Calculated properties

PBE run on Fe₅Co (Cmmm) finished: cell parameter a = 2.833 Å, unit-cell edge length b = 4.019 Å, lattice parameter c = 12.06 Å, density = 8.176 g/cm^3, average nearest-neighbor distance = 2.456 Å, smallest interatomic separation = 2.452 Å
PBEsol run on Pb₃Sn₂S₂Se₃ (Cm), Sb-on-Pb substitution (site 1 of 3), 1 out of 9 finished: cell parameter a = 7.243 Å, unit-cell edge length b = 4.132 Å, lattice parameter c = 17.67 Å, average nearest-neighbor distance at the 6-coordinate dopant site = 2.852 Å, change in average atomic volume = -0.870 %
PBE run on Mg5Zn3O8 (P-1), Ga substituting for Zn (site 2 of 2), 1 in 6 finished: cell parameter a = 3.046 Å, unit-cell edge length b = 6.800 Å, lattice parameter c = 8.061 Å, average nearest-neighbor distance at the 6-coordinate dopant site = 2.097 Å, change in average atomic volume = 1.617 %
PBE run on vacancy-ordered double perovskite Rb2TiCl6 (Fm-3m), Ga substituting for Ti, 1 in 4 finished: cell parameter a = 10.21 Å, average nearest-neighbor distance at the 6-coordinate dopant site = 2.390 Å, change in average atomic volume = -0.539 %
r2SCAN run on Al₃PAsSb (P3m1) finished: cell parameter a = 4.079 Å, lattice parameter c = 10.04 Å
PBEsol run on Ca₃Au₃PSb₂ (P6̄), S-on-Sb substitution (next to 6 Au and 3 Ca), 25% S-doped finished: cell parameter a = 7.250 Å, lattice parameter c = 4.286 Å, average nearest-neighbor distance at the 9-coordinate dopant site = 2.916 Å, change in average atomic volume = -1.122 %
PBEsol run on CdCuSe₂ (R3m) finished: cell parameter a = 4.010 Å, lattice parameter c = 20.20 Å, density = 5.915 g/cm^3, average nearest-neighbor distance = 2.430 Å, smallest interatomic separation = 2.367 Å
r2SCAN run on SnSi2CGe2 (P1) finished: cell parameter a = 3.752 Å, unit-cell edge length b = 7.583 Å, lattice parameter c = 8.523 Å